Calculated properties

4H-SiC (P63mc) doped with zinc to 3.0×10²¹ cm⁻³ (6.25% of the silicon sites), neutral dopant in a periodic supercell, hexagonal site with 4 C neighbors, undoped r2SCAN lattice parameters, 3m site symmetry, without SOC by HSE06 on r2SCAN geometries (remark: not checked against measurements; another form is close in energy, and other methods may prefer it; its carriers are neither clearly free nor bound) → shift on doping of the fourth-lowest level into which the conduction band edge splits (minority spin) 0.664 eV, spectral weight of the fourth-lowest level into which the conduction band edge splits (minority spin) 9 %
S-site-doped 2H-MoS2 (P63/mmc) with an atomic ratio F/(S + F) of 1% (3.7×10²⁰ cm⁻³), bulk van der Waals crystal, ordered neutral dopants, lattice fixed at undoped-host r2SCAN+rVV10 values, m (Cs) site, without spin-orbit coupling by TASK on r2SCAN+rVV10 geometries (remark: not checked against measurements; another form is close in energy, and other methods may prefer it; the conduction band edge is ill-defined) → shift on doping of the fourth-lowest level into which the conduction band edge splits (majority spin) 0.158 eV, spectral weight of the fourth-lowest level into which the conduction band edge splits (majority spin) 10 %
4H-SiC (P63mc) doped with titanium to 1.3×10²¹ cm⁻³ (2.78% of the carbon sites), r2SCAN cell dimensions of the dopant-free crystal, periodic neutral dopants, k site 4-fold coordinated by Si, local point group m, spin-orbit effects excluded by LAK on r2SCAN geometries (remark: not checked against measurements; the conduction band edge is ill-defined) → shift on doping of the fourth-lowest level into which the conduction band edge splits 0.491 eV, spectral weight of the fourth-lowest level into which the conduction band edge splits 31 %